First-principles data

* Mg₂HgZnS₄ [No. 121]: DD-r²SCANH with spin-orbit coupling calculated band gap 3.4 eV
* CdAlSbTe [No. 160]: HSE06 calculated band gap 1.7 eV
* Sb5Se5S2 [C2/m]: r²SCAN+rVV10 calculated band gap 0.0 eV
* Mn₂ScO₆ [No. 136]: HSE06 calculated band gap 0.2 eV
* Lu₂Hf₂O₇ [No. 12]: HSE06 calculated band gap 5.8 eV
* 15R-ZnS: r²SCAN+rVV10 calculated band gap 2.8 eV; vs expt.: ZnS (phase not stated): band gap = 3.7 eV (298 K)
* RbAg2AsS4 [I-42m]: HSE06 calculated band gap 1.7 eV
* Ag2W2O7 [P-1]: DD-r²SCANH with spin-orbit coupling calculated band gap 3.4 eV
* Ba₂LaTaO₆ [No. 12]: HSE06 calculated band gap 5.1 eV
* YSbSe₃ [No. 62]: HSE06 calculated band gap 1.5 eV
* spinel MgIn₂S₄: HSE06 calculated band gap 2.8 eV
* MgPt₇ [No. 225]: r²SCAN+rVV10 calculated band gap 0.0 eV
* Mg₂InPN₄ [No. 31]: r²SCAN calculated band gap 2.4 eV
* Sc2SeS2 [Immm]: HSE06+D3 calculated band gap 1.9 eV
* ZrGeSb [P4/nmm]: r²SCAN+D4 calculated band gap 0.0 eV
* chalcopyrite AgInSe₂: QSGW calculated band gap 1.4 eV; vs expt.: band gap = 1.18 eV
* B1 MgSe: r²SCAN calculated band gap 2.5 eV; vs expt.: MgSe (zincblende, F-43m): band gap = 4.0 eV
* ordered ZnSe₀.₇₅S₀.₂₅ [No. 215]: G0W0 with spin-orbit coupling calculated band gap 2.9 eV
* TlAc₃O₆ [No. 36]: HSE06 calculated band gap 3.1 eV
* La₂GdO₃ [No. 164]: HSE06 calculated band gap 0.0 eV
* In₂SiSe [No. 122]: r²SCANh calculated band gap 1.2 eV
* ordered Mg₀.₇₅Hg₀.₂₅Se [No. 215]: HSE06 calculated band gap 2.3 eV
* RuSb₄ [No. 12]: HSE06 calculated band gap 0.0 eV
* HfNi₄Pd [No. 216]: r²SCAN calculated band gap 0.0 eV